First-principles data

W2S3Se [P21/m, No. 11] was studied in PET-MAD-S 1.6+D3(BJ) (machine-learned potential), where its formation energy per atom equals -0.91 eV per atom.
HfZrTaTe2Se4 [Cm] was studied in r²SCAN+rVV10, where its formation energy per atom equals -1.13 eV per atom.
A sheet of BiIn2Sb3Te9 [Cm] (1 layer) was studied in r²SCAN+D3(BJ), where its formation energy per atom equals -0.17 eV per atom.
WPt8 [I4/mmm, No. 139] was studied in rSCAN (remark: doubtful: it includes the strain energy of another functional's geometry), where its formation energy per atom equals -0.20 eV per atom.
Within DFT-LDA, CoNiB [Fdd2, No. 43] (remark: doubtful: it includes the strain energy of another functional's geometry) is found to have a formation energy per atom of -0.27 eV per atom.
BaSr4Au2O8 [I4/mmm, No. 139] was studied in DFT (PBEsol), where its formation energy per atom equals -2.07 eV per atom.
Ba4SrMg3Si4 [Pm] was studied in optB88-vdW (remark: doubtful: it includes the strain energy of another functional's geometry), where its formation energy per atom equals -0.49 eV per atom.
AlGa3Se4TeS [Pm, No. 6] was studied in r2SCAN meta-GGA, where its formation energy per atom equals -0.73 eV per atom.
Ti2CrIr [Fm-3m, No. 225] was studied in DFT (PBEsol), where its formation energy per atom equals -0.56 eV per atom.
La6Sn3O2 [I4/mmm, No. 139] was studied in HSE06 hybrid DFT (remark: doubtful: it includes the strain energy of another functional's geometry), where its formation energy per atom equals -1.64 eV per atom.
Y3In3Se2S4 [P1, No. 1] was studied in DFT (PBEsol), where its formation energy per atom equals -1.37 eV per atom.
Ga6PAs5 [C2] was studied in DFT-LDA (remark: doubtful: it includes the strain energy of another functional's geometry), where its formation energy per atom equals -0.33 eV per atom.